Calculated properties

BaCrS2 [P4/nmm], Cu substituting for Cr, 1 in 8; SCAN+rVV10; M_tot per cell 3.066 μ_B; largest local magnetic moment (spin contribution) 3.531 μ_B
Ta13W3 [Amm2], neutral H interstitial, 32-atom cell, W-rich; HSE06 (remark: doubtful: it includes the strain energy of another functional's geometry); energy of formation -0.66 eV